Relaxed structures from a DFT study of F on O's site next to Ga on Al's site in Al2O3 (R-3c)

They can include metastable forms and reference structures, such as a clean host or a free molecule. Learned potentials proposed many of the starting structures, and made any amorphous part.

A periodic cell (Al75FGaO113, charge +1), relaxed in HSE06:
190
Lattice="4.7529 10.9763 -4.3267 7.1293 -9.6043 -4.3267 -11.8822 -1.372 -4.3267" pbc="T T T"
O -0.726 -1.483 -11.896
O 1.653 0.108 -11.891
O -0.923 1.369 -11.892
Al 0.003 -0.005 -11.05
Al -0.002 -2.741 -10.573
Al -2.376 1.37 -10.57
Al 2.376 1.369 -10.569
O -1.65 -5.375 -9.737
O -3.825 -4.116 -9.737
O 0.914 -4.112 -9.733
O -1.649 -2.853 -9.733
O 3.105 -2.861 -9.73
O -4.023 -1.259 -9.736
O 0.728 -1.261 -9.731
O 5.482 -1.262 -9.736
O -1.455 0.001 -9.731
O 3.3 -0.001 -9.734
O -4.026 1.263 -9.739
O 0.726 1.26 -9.731
O 5.482 1.259 -9.736
O -1.651 2.857 -9.738
O 3.097 2.854 -9.734
O -3.833 4.114 -9.737
O 0.916 4.117 -9.737
O -1.652 5.376 -9.737
Al -4.726 -5.487 -8.883
Al -0.003 -5.489 -8.894
Al -2.376 -1.37 -8.891
Al 2.376 -1.369 -8.894
Al 7.128 -1.338 -8.898
Al -4.759 2.743 -8.901
Al -0.001 2.744 -8.895
Al 4.742 2.738 -8.895
Al -2.377 6.861 -8.895
Al -4.743 -8.239 -8.371
Al -2.371 -4.109 -8.41
Al 2.357 -4.103 -8.416
Al -4.753 -0.002 -8.414
Al -0.001 0.002 -8.408
Al 4.749 0.002 -8.415
Al 9.512 -0.003 -8.411
Al -2.381 4.115 -8.416
Al 2.377 4.116 -8.415
Al -4.752 8.228 -8.409
O -0.918 -9.604 -7.571
O -3.099 -8.345 -7.567
O -5.484 -6.75 -7.58
O -0.728 -6.747 -7.575
O -3.296 -5.491 -7.576
O 1.459 -5.486 -7.574
O -5.478 -4.23 -7.573
O -0.727 -4.227 -7.57
O 4.069 -4.236 -7.607
O -3.103 -2.63 -7.571
O 1.651 -2.633 -7.565
O 6.415 -2.645 -7.584
O -5.674 -1.375 -7.575
O -0.922 -1.368 -7.567
O 3.834 -1.374 -7.575
O 8.585 -1.371 -7.575
O -3.105 -0.109 -7.57
O 1.649 -0.113 -7.57
O 6.401 -0.115 -7.573
O -5.483 1.481 -7.574
O -0.731 1.49 -7.565
O 4.023 1.482 -7.573
O 8.777 1.484 -7.574
O -3.299 2.746 -7.569
O 1.452 2.748 -7.569
O 6.204 2.738 -7.571
O -5.486 4.002 -7.579
O -0.731 4.005 -7.574
O 4.021 4.002 -7.57
O 8.778 4.011 -7.59
O -7.858 5.6 -7.57
O -3.103 5.596 -7.563
O 1.65 5.603 -7.579
O -5.675 6.861 -7.569
O -0.923 6.859 -7.572
O -3.103 8.117 -7.569
Al 0.004 5.486 -6.77
Al -7.134 -6.859 -6.727
Al -2.373 -6.86 -6.727
Al 2.347 -6.872 -6.738
Al -4.75 -2.743 -6.732
Al -0.004 -2.741 -6.727
Al 4.765 -2.733 -6.745
Al 9.511 -2.738 -6.726
Al -7.133 1.365 -6.733
Al -2.381 1.373 -6.734
Al 2.375 1.371 -6.733
Al 7.128 1.37 -6.728
Al -4.765 5.489 -6.741
Al 4.744 5.486 -6.726
Al -2.374 9.604 -6.732
Al 2.375 -9.6 -6.255
Al -7.125 -1.374 -6.25
Al -9.491 2.748 -6.25
Al -4.772 2.732 -6.268
Al 0.005 2.749 -6.252
Al 4.752 2.741 -6.251
Al -2.377 6.862 -6.25
Al 2.388 6.87 -6.263
Al -4.755 -5.485 -6.245
Al -0.007 -5.486 -6.246
Al -2.377 -1.365 -6.249
Al 2.379 -1.375 -6.249
Al 7.138 -1.371 -6.247
Al 7.121 6.856 -6.238
Ga 4.663 -5.496 -6.106
O 3.108 -8.105 -5.421
O 0.899 -6.873 -5.412
O 5.716 -6.897 -5.419
O -1.654 -5.599 -5.41
O 2.99 -5.597 -5.376
O 7.857 -5.615 -5.421
O -8.777 -4.011 -5.408
O -4.026 -4.003 -5.41
O 0.712 -3.998 -5.403
O 5.524 -3.981 -5.423
O 3.306 -2.762 -5.418
O -6.206 -2.745 -5.408
O -1.46 -2.736 -5.406
O -8.772 -1.491 -5.406
O -4.025 -1.479 -5.41
O 0.73 -1.482 -5.405
O 5.484 -1.486 -5.416
O -6.4 0.112 -5.411
O -1.645 0.127 -5.404
O 3.106 0.107 -5.409
O -8.588 1.367 -5.409
O -3.827 1.384 -5.408
O 0.922 1.377 -5.407
O 5.675 1.37 -5.41
O -6.409 2.631 -5.412
O 3.105 2.628 -5.408
O -1.639 2.664 -5.385
O -4.066 4.228 -5.429
O 0.735 4.244 -5.409
O 5.474 4.225 -5.408
O -1.444 5.473 -5.387
O 3.293 5.491 -5.41
O 5.475 6.748 -5.403
O 0.731 6.778 -5.432
O 3.104 8.348 -5.409
O 0.924 9.618 -5.41
Al 4.746 -8.253 -4.556
Al -2.379 -4.113 -4.574
Al -9.487 -0.013 -4.554
Al -4.751 0.003 -4.572
Al 0.008 0.003 -4.569
Al 4.757 -0.001 -4.57
Al -2.465 4.125 -4.638
Al 2.39 4.11 -4.572
Al 4.751 8.228 -4.562
Al 2.34 -4.088 -4.538
Al 0.075 5.576 -4.172
Al 2.349 -6.864 -4.07
Al -4.753 -2.739 -4.089
Al -0.013 -2.737 -4.086
Al 4.755 -2.737 -4.083
Al -7.132 1.373 -4.091
Al -2.366 1.371 -4.087
Al 2.385 1.362 -4.092
Al 4.75 5.49 -4.087
O 3.832 -4.12 -3.258
O -5.481 1.261 -3.253
O -3.083 2.879 -3.263
F -0.76 4.103 -3.281
O 1.649 5.382 -3.253
O 1.635 -5.373 -3.228
O -0.925 -4.113 -3.245
O -3.104 -2.85 -3.249
O 1.642 -2.851 -3.242
O -5.478 -1.257 -3.245
O -0.731 -1.252 -3.244
O 4.026 -1.263 -3.248
O -3.295 0.01 -3.246
O 1.456 -0.001 -3.241
O -0.716 1.275 -3.238
O 4.026 1.256 -3.246
O 1.654 2.848 -3.242
O 3.828 4.115 -3.246
Al -2.383 -1.368 -2.405
Al 2.383 -1.373 -2.399
Al 0.086 2.648 -2.328
Al 0.001 -0.035 -1.918
O 0.925 -1.383 -1.078
O -1.646 -0.114 -1.08
O 0.742 1.45 -1.06

A periodic cell (Al75FGaO113, charge -1), relaxed in HSE06:
190
Lattice="4.7529 10.9763 -4.3267 7.1293 -9.6043 -4.3267 -11.8822 -1.372 -4.3267" pbc="T T T"
O -0.727 -1.478 -11.904
O 1.642 0.113 -11.903
O -0.915 1.371 -11.896
Al -0.003 0.011 -11.061
Al -0.012 -2.721 -10.598
Al -2.386 1.377 -10.58
Al 2.378 1.377 -10.582
O -1.681 -5.366 -9.752
O 0.913 -4.086 -9.796
O -1.663 -2.841 -9.751
O 3.11 -2.81 -9.761
O -3.845 -4.109 -9.734
O -4.03 -1.255 -9.729
O 5.477 -1.275 -9.725
O 0.722 -1.245 -9.745
O -1.457 0.006 -9.733
O 3.296 0.008 -9.742
O 5.472 1.235 -9.712
O -4.026 1.26 -9.715
O 0.728 1.266 -9.743
O -1.653 2.853 -9.73
O 3.095 2.856 -9.73
O -3.833 4.114 -9.718
O 0.912 4.113 -9.736
O -1.651 5.371 -9.729
Al -4.762 -5.495 -8.897
Al -0.076 -5.417 -8.93
Al -2.381 -1.361 -8.898
Al 7.129 -1.37 -8.893
Al 2.368 -1.321 -8.897
Al -4.753 2.744 -8.877
Al -0.005 2.742 -8.901
Al 4.74 2.726 -8.852
Al -2.384 6.855 -8.902
Al 2.469 -3.99 -8.494
Al -4.755 -8.234 -8.416
Al -2.433 -4.093 -8.412
Al -4.757 0.004 -8.406
Al -0.007 0.004 -8.419
Al 4.761 -0.004 -8.414
Al 9.504 0.004 -8.415
Al -2.376 4.114 -8.415
Al 2.369 4.112 -8.399
Al -4.75 8.241 -8.42
O -0.945 -9.613 -7.577
O -3.101 -8.333 -7.573
O -5.489 -6.75 -7.57
O -0.687 -6.703 -7.552
O -3.313 -5.492 -7.573
F 1.235 -4.933 -7.638
O -5.479 -4.227 -7.571
O -0.842 -4.19 -7.572
O 4.032 -4.223 -7.57
O -3.13 -2.613 -7.576
O 1.659 -2.567 -7.599
O 6.407 -2.62 -7.57
O -5.678 -1.374 -7.576
O -0.927 -1.369 -7.577
O 3.84 -1.368 -7.571
O 8.585 -1.37 -7.573
O -3.106 -0.103 -7.563
O 1.647 -0.087 -7.58
O 6.406 -0.108 -7.565
O -5.479 1.49 -7.553
O -0.727 1.479 -7.585
O 4.02 1.472 -7.562
O 1.452 2.738 -7.572
O -3.302 2.752 -7.554
O -5.484 4.004 -7.564
O -0.724 4 -7.58
O 8.776 3.987 -7.555
O -7.862 5.608 -7.579
O -3.112 5.599 -7.573
O 1.643 5.598 -7.566
O -0.925 6.827 -7.577
O -5.675 6.875 -7.59
O -3.102 8.118 -7.578
O 8.79 1.467 -7.545
O 6.2 2.741 -7.544
O 3.976 3.99 -7.505
Ga 2.378 -6.881 -7.144
Al -4.769 5.496 -6.766
Al -7.147 -6.869 -6.739
Al -2.382 -6.852 -6.724
Al -0.011 -2.758 -6.75
Al -4.765 -2.743 -6.728
Al 4.762 -2.747 -6.718
Al 9.503 -2.734 -6.737
Al -7.129 1.364 -6.727
Al -2.372 1.381 -6.729
Al 2.381 1.374 -6.725
Al 7.129 1.386 -6.73
Al 0.001 5.473 -6.726
Al 4.764 5.476 -6.732
Al -2.36 9.603 -6.739
Al -4.765 -5.496 -6.252
Al -7.136 -1.379 -6.26
Al -2.378 -1.374 -6.254
Al 2.38 -1.37 -6.257
Al 7.126 -1.36 -6.252
Al -9.513 2.741 -6.259
Al 0.015 2.738 -6.265
Al -2.362 6.86 -6.263
Al 2.377 -9.606 -6.225
Al 4.727 -5.51 -6.215
Al 4.759 2.748 -6.236
Al -4.75 2.753 -6.209
Al 2.382 6.853 -6.249
Al 7.127 6.851 -6.245
Al -0.019 -5.544 -6.143
O -6.414 0.099 -5.451
O -1.617 2.621 -5.452
O 3.112 -8.182 -5.355
O 5.703 -6.865 -5.389
O -1.682 -5.602 -5.392
O 7.867 -5.598 -5.402
O -8.787 -4.002 -5.404
O -4.028 -4.015 -5.408
O 0.721 -4.009 -5.411
O 5.486 -3.996 -5.407
O -6.215 -2.76 -5.423
O -1.461 -2.742 -5.404
O 3.298 -2.733 -5.404
O -8.779 -1.484 -5.411
O -4.025 -1.504 -5.415
O 0.73 -1.492 -5.42
O 5.482 -1.479 -5.406
O -1.633 0.101 -5.412
O 3.105 0.109 -5.413
O -8.582 1.384 -5.398
O -3.831 1.368 -5.379
O 0.93 1.366 -5.413
O 5.671 1.373 -5.394
O 3.105 2.625 -5.394
O -6.409 2.668 -5.374
O 0.742 4.226 -5.421
O 5.48 4.229 -5.387
O -4.013 4.257 -5.386
O -1.448 5.486 -5.411
O 3.299 5.492 -5.397
O 0.731 6.75 -5.407
O 5.48 6.751 -5.399
O 3.108 8.34 -5.412
O 0.929 9.591 -5.403
O 3.195 -5.533 -5.265
O 0.799 -6.83 -5.225
Al 4.743 -8.233 -4.562
Al -2.381 -4.113 -4.56
Al -4.772 -0.061 -4.561
Al -9.506 0 -4.567
Al 0.024 -0.016 -4.569
Al 4.75 0.001 -4.568
Al 2.381 4.115 -4.569
Al 4.754 8.237 -4.577
Al 2.389 -4.113 -4.542
Al -2.313 4.09 -4.547
Al 2.369 -6.855 -4.195
Al -4.749 -2.792 -4.084
Al 0 -2.752 -4.093
Al 4.754 -2.745 -4.081
Al -2.324 1.325 -4.094
Al -7.133 1.367 -4.08
Al 2.377 1.372 -4.086
Al 0.023 5.509 -4.085
Al 4.75 5.491 -4.087
O 1.474 -0.013 -3.253
O -5.586 0.948 -3.267
O -0.675 1.232 -3.253
O 4.017 1.261 -3.25
O -2.789 2.828 -3.255
O 1.665 5.385 -3.252
O 1.656 -5.365 -3.215
O -0.917 -4.128 -3.247
O 3.843 -4.077 -3.192
O -3.094 -2.872 -3.246
O 1.644 -2.851 -3.247
O -5.468 -1.387 -3.231
O -0.72 -1.272 -3.247
O 4.025 -1.258 -3.246
O -3.282 -0.022 -3.248
O 1.654 2.857 -3.242
O 3.836 4.116 -3.236
O -0.844 4.17 -3.237
Al -2.373 -1.379 -2.403
Al 2.377 -1.379 -2.406
Al -0.008 2.754 -2.41
Al 0.007 0.002 -1.926
O 0.921 -1.369 -1.088
O -1.639 -0.116 -1.079
O 0.741 1.483 -1.084

A periodic cell (Al75FGaO113, charge +1), relaxed in DD-r2SCAN (32.2% exact exchange):
190
Lattice="4.7188 10.8976 -4.2966 7.0782 -9.5354 -4.2966 -11.797 -1.3622 -4.2966" pbc="T T T"
O -0.721 -1.472 -11.813
O 1.641 0.107 -11.809
O -0.914 1.359 -11.81
Al 0.003 -0.005 -10.972
Al -0.002 -2.721 -10.5
Al -2.359 1.36 -10.498
Al 2.36 1.359 -10.496
O -1.637 -5.338 -9.668
O -3.798 -4.087 -9.668
O 0.908 -4.083 -9.665
O -1.636 -2.833 -9.665
O 3.084 -2.84 -9.662
O -3.993 -1.251 -9.668
O 0.724 -1.252 -9.663
O 5.444 -1.254 -9.667
O -1.445 0.001 -9.663
O 3.276 -0.002 -9.666
O -3.996 1.254 -9.67
O 0.722 1.252 -9.664
O 5.444 1.251 -9.668
O -1.638 2.835 -9.67
O 3.076 2.833 -9.666
O -3.805 4.085 -9.668
O 0.91 4.087 -9.669
O -1.639 5.338 -9.668
Al -4.692 -5.447 -8.82
Al -0.003 -5.45 -8.831
Al -2.358 -1.361 -8.828
Al 2.359 -1.359 -8.831
Al 7.078 -1.33 -8.835
Al -4.724 2.723 -8.837
Al 0 2.724 -8.832
Al 4.709 2.718 -8.832
Al -2.359 6.812 -8.832
Al -2.353 -4.08 -8.352
Al 2.342 -4.075 -8.358
Al -4.718 -0.002 -8.356
Al 4.716 0.002 -8.357
Al 9.445 -0.003 -8.353
Al -2.364 4.085 -8.358
Al 2.361 4.086 -8.357
Al -4.717 8.169 -8.351
Al -4.708 -8.18 -8.315
Al 0 0.002 -8.35
O 4.041 -4.207 -7.552
O -0.91 -9.536 -7.518
O -3.077 -8.285 -7.514
O -5.445 -6.702 -7.527
O -0.722 -6.7 -7.522
O -3.271 -5.452 -7.523
O 1.451 -5.447 -7.52
O -5.438 -4.199 -7.52
O -0.721 -4.196 -7.517
O -3.081 -2.613 -7.518
O 1.64 -2.615 -7.513
O 6.369 -2.628 -7.53
O -5.632 -1.365 -7.522
O -0.914 -1.358 -7.514
O 3.808 -1.365 -7.522
O 8.524 -1.362 -7.522
O -3.083 -0.108 -7.517
O 1.638 -0.112 -7.517
O 6.356 -0.114 -7.52
O -5.444 1.47 -7.521
O -0.725 1.478 -7.512
O 3.994 1.47 -7.52
O 8.714 1.473 -7.521
O -3.273 2.726 -7.516
O 1.443 2.728 -7.515
O 6.161 2.718 -7.518
O -5.446 3.974 -7.526
O -0.726 3.977 -7.52
O 3.993 3.974 -7.517
O 8.716 3.983 -7.537
O -7.802 5.559 -7.517
O -3.08 5.554 -7.51
O 1.638 5.561 -7.525
O -5.633 6.811 -7.516
O -0.915 6.809 -7.518
O -3.08 8.059 -7.516
Al -7.082 -6.81 -6.679
Al -2.355 -6.811 -6.679
Al 2.332 -6.823 -6.689
Al -4.716 -2.724 -6.684
Al -0.003 -2.721 -6.679
Al 4.731 -2.714 -6.696
Al 9.443 -2.719 -6.678
Al -7.081 1.355 -6.685
Al -2.363 1.363 -6.686
Al 2.359 1.361 -6.685
Al 7.078 1.36 -6.68
Al -4.73 5.45 -6.692
Al 0.004 5.447 -6.72
Al 4.71 5.447 -6.678
Al -2.357 9.535 -6.684
Al 2.358 -9.531 -6.211
Al -4.72 -5.446 -6.203
Al -0.006 -5.447 -6.203
Al -7.073 -1.364 -6.207
Al -2.359 -1.356 -6.206
Al 2.363 -1.366 -6.206
Al 7.088 -1.361 -6.204
Al -9.423 2.729 -6.207
Al -4.737 2.713 -6.224
Al 0.006 2.728 -6.209
Al 4.718 2.721 -6.208
Al -2.36 6.813 -6.207
Al 2.371 6.82 -6.219
Al 7.071 6.807 -6.196
Ga 4.632 -5.457 -6.069
O 3.088 -8.048 -5.383
O 0.894 -6.824 -5.374
O 5.673 -6.845 -5.382
O -1.641 -5.558 -5.372
O 7.8 -5.573 -5.384
O -8.713 -3.983 -5.37
O -3.997 -3.975 -5.371
O 0.709 -3.971 -5.365
O 5.485 -3.956 -5.386
O -6.162 -2.725 -5.37
O -1.449 -2.717 -5.368
O 3.282 -2.743 -5.381
O -8.709 -1.48 -5.368
O -3.995 -1.468 -5.371
O 0.726 -1.472 -5.367
O 5.446 -1.475 -5.378
O -6.354 0.111 -5.373
O -1.632 0.125 -5.367
O 3.084 0.105 -5.371
O -8.527 1.357 -5.371
O -3.8 1.374 -5.369
O 0.916 1.366 -5.369
O 5.634 1.36 -5.372
O -6.362 2.613 -5.374
O 3.083 2.609 -5.37
O -4.035 4.197 -5.39
O 0.729 4.211 -5.369
O 5.436 4.194 -5.37
O 3.268 5.451 -5.372
O 0.726 6.728 -5.393
O 5.437 6.7 -5.365
O 3.083 8.287 -5.371
O 0.917 9.548 -5.372
O 2.974 -5.557 -5.34
O -1.626 2.645 -5.346
O -1.434 5.433 -5.349
Al -2.446 4.094 -4.604
Al 4.713 -8.193 -4.524
Al -2.361 -4.084 -4.541
Al 2.325 -4.06 -4.507
Al -9.419 -0.012 -4.522
Al -4.716 0.003 -4.539
Al 0.009 0.002 -4.536
Al 4.723 -0.001 -4.537
Al 2.373 4.08 -4.538
Al 4.718 8.169 -4.529
Al -4.719 -2.72 -4.061
Al -0.012 -2.718 -4.057
Al 4.722 -2.718 -4.055
Al -7.08 1.363 -4.063
Al -2.349 1.361 -4.059
Al 2.368 1.352 -4.064
Al 0.073 5.534 -4.141
Al 4.717 5.45 -4.059
Al 2.333 -6.815 -4.043
F -0.758 4.074 -3.255
O 1.624 -5.336 -3.205
O -0.917 -4.084 -3.221
O 3.806 -4.091 -3.235
O -3.082 -2.83 -3.226
O 1.631 -2.83 -3.219
O 3.997 -1.255 -3.225
O -5.438 -1.249 -3.222
O -0.725 -1.244 -3.221
O -3.27 0.01 -3.223
O 1.447 -0.001 -3.218
O 3.997 1.248 -3.223
O -5.441 1.252 -3.23
O -0.711 1.267 -3.216
O 1.641 2.827 -3.22
O -3.059 2.858 -3.237
O 3.801 4.085 -3.223
O 1.636 5.343 -3.229
Al -2.365 -1.358 -2.387
Al 2.366 -1.363 -2.381
Al 0.083 2.631 -2.312
Al 0.002 -0.034 -1.905
O 0.919 -1.373 -1.07
O -1.633 -0.112 -1.072
O 0.738 1.441 -1.054

A periodic cell (Al75FGaO113, charge -1), relaxed in DD-r2SCAN (32.2% exact exchange):
190
Lattice="4.7188 10.8976 -4.2966 7.0782 -9.5354 -4.2966 -11.797 -1.3622 -4.2966" pbc="T T T"
O -0.723 -1.465 -11.822
O 1.63 0.114 -11.82
O -0.909 1.363 -11.813
Al -0.004 0.012 -10.983
Al -0.014 -2.699 -10.525
Al -2.37 1.369 -10.509
Al 2.361 1.37 -10.509
O -1.67 -5.327 -9.684
O -3.82 -4.079 -9.667
O 0.903 -4.055 -9.73
O -1.653 -2.818 -9.685
O 3.086 -2.792 -9.691
O 5.437 -1.267 -9.657
O -4.002 -1.245 -9.663
O 0.716 -1.235 -9.677
O -1.449 0.008 -9.666
O 3.271 0.009 -9.674
O 0.722 1.259 -9.675
O -1.642 2.834 -9.663
O 3.073 2.835 -9.661
O -3.806 4.086 -9.65
O 0.906 4.085 -9.668
O -1.639 5.334 -9.661
O 5.432 1.227 -9.644
O -3.998 1.253 -9.648
Al -0.076 -5.377 -8.866
Al -4.729 -5.455 -8.834
Al 7.077 -1.361 -8.83
Al -2.365 -1.349 -8.835
Al 2.35 -1.313 -8.834
Al -4.72 2.726 -8.815
Al -0.006 2.724 -8.838
Al 4.706 2.706 -8.789
Al -2.368 6.807 -8.838
Al -4.721 -8.174 -8.357
Al -2.42 -4.062 -8.356
Al 2.446 -3.967 -8.431
Al -0.007 0.006 -8.361
Al 4.726 -0.003 -8.355
Al 9.434 0.005 -8.357
Al -2.36 4.086 -8.357
Al -4.717 8.184 -8.361
Al -4.724 0.006 -8.348
Al 2.354 4.084 -8.342
F 1.206 -4.878 -7.585
O -0.934 -9.541 -7.523
O -3.078 -8.271 -7.519
O -5.451 -6.701 -7.517
O -0.684 -6.654 -7.501
O -3.291 -5.452 -7.521
O -5.442 -4.195 -7.518
O -0.847 -4.152 -7.52
O 4 -4.194 -7.516
O -3.111 -2.592 -7.525
O 6.359 -2.602 -7.518
O 1.645 -2.546 -7.546
O -5.638 -1.362 -7.522
O -0.921 -1.357 -7.525
O 3.812 -1.357 -7.518
O 8.522 -1.36 -7.521
O -3.086 -0.1 -7.51
O 1.634 -0.083 -7.527
O 6.358 -0.107 -7.512
O -5.441 1.48 -7.5
O -0.723 1.469 -7.531
O 3.991 1.462 -7.509
O 8.724 1.459 -7.497
O -3.278 2.733 -7.502
O 1.441 2.72 -7.519
O 6.157 2.721 -7.491
O -5.446 3.978 -7.512
O -0.72 3.973 -7.526
O 3.947 3.962 -7.452
O 8.711 3.96 -7.503
O -7.808 5.569 -7.527
O -3.091 5.56 -7.52
O 1.631 5.557 -7.514
O -5.635 6.828 -7.537
O -0.919 6.78 -7.523
O -3.082 8.061 -7.524
Ga 2.369 -6.84 -7.089
Al -7.097 -6.818 -6.691
Al -2.363 -6.799 -6.676
Al -4.732 -2.722 -6.68
Al -0.013 -2.737 -6.703
Al 4.726 -2.727 -6.671
Al 9.433 -2.714 -6.69
Al -7.079 1.358 -6.678
Al -2.356 1.372 -6.681
Al 2.363 1.366 -6.677
Al 7.077 1.376 -6.682
Al 0 5.435 -6.679
Al 4.728 5.438 -6.684
Al -4.736 5.458 -6.716
Al -2.345 9.534 -6.69
Al 2.359 -9.541 -6.184
Al -4.731 -5.455 -6.21
Al 4.694 -5.47 -6.172
Al -7.085 -1.367 -6.216
Al -2.362 -1.364 -6.211
Al 2.361 -1.359 -6.214
Al 7.073 -1.349 -6.209
Al -9.446 2.723 -6.216
Al -4.718 2.735 -6.168
Al 0.014 2.719 -6.221
Al 4.724 2.73 -6.193
Al -2.347 6.81 -6.219
Al 2.364 6.805 -6.208
Al 7.076 6.804 -6.203
Al -0.008 -5.505 -6.108
O 5.661 -6.814 -5.351
O -1.665 -5.56 -5.356
O 7.81 -5.556 -5.364
O -8.724 -3.972 -5.366
O -3.999 -3.986 -5.37
O 0.716 -3.979 -5.373
O 5.446 -3.966 -5.369
O -6.171 -2.738 -5.384
O -1.452 -2.72 -5.365
O 3.272 -2.712 -5.366
O -8.716 -1.471 -5.372
O -3.996 -1.491 -5.377
O 0.724 -1.479 -5.382
O 5.442 -1.467 -5.368
O -6.367 0.099 -5.41
O -1.621 0.101 -5.375
O 3.082 0.109 -5.374
O -8.522 1.376 -5.36
O 0.922 1.358 -5.375
O 5.628 1.365 -5.356
O -1.607 2.604 -5.411
O 3.082 2.608 -5.357
O -3.986 4.227 -5.35
O 0.735 4.195 -5.382
O -1.441 5.446 -5.372
O 3.274 5.454 -5.36
O 0.725 6.702 -5.37
O 5.44 6.705 -5.362
O 3.085 8.281 -5.375
O 0.921 9.522 -5.365
O 3.088 -8.115 -5.332
O -3.805 1.36 -5.341
O -6.366 2.65 -5.341
O 5.44 4.2 -5.349
O 0.793 -6.782 -5.186
O 3.174 -5.493 -5.226
Al 4.707 -8.172 -4.533
Al -2.362 -4.084 -4.53
Al 2.371 -4.083 -4.51
Al -4.736 -0.059 -4.529
Al -9.436 0.003 -4.534
Al 0.024 -0.015 -4.536
Al 4.715 0.002 -4.535
Al -2.302 4.06 -4.513
Al 2.363 4.087 -4.536
Al 4.719 8.179 -4.545
Al 2.349 -6.803 -4.162
Al -4.714 -2.77 -4.057
Al 0 -2.731 -4.066
Al 4.718 -2.723 -4.053
Al -2.306 1.314 -4.067
Al -7.078 1.361 -4.051
Al 2.36 1.364 -4.058
Al 0.019 5.468 -4.058
Al 4.715 5.454 -4.059
O 1.643 -5.325 -3.192
O -0.91 -4.097 -3.225
O 3.815 -4.046 -3.17
O -3.072 -2.851 -3.223
O 1.632 -2.828 -3.224
O -5.43 -1.374 -3.208
O -0.715 -1.262 -3.224
O 3.995 -1.247 -3.223
O -3.257 -0.024 -3.228
O 1.464 -0.011 -3.23
O -5.536 0.951 -3.242
O -0.671 1.225 -3.231
O 3.988 1.254 -3.226
O -2.78 2.8 -3.227
O 1.641 2.837 -3.219
O -0.843 4.136 -3.214
O 3.808 4.089 -3.214
O 1.65 5.348 -3.23
Al -2.355 -1.369 -2.386
Al 2.36 -1.368 -2.388
Al -0.008 2.734 -2.391
Al 0.006 0.004 -1.913
O 0.914 -1.357 -1.08
O -1.629 -0.113 -1.073
O 0.736 1.473 -1.075
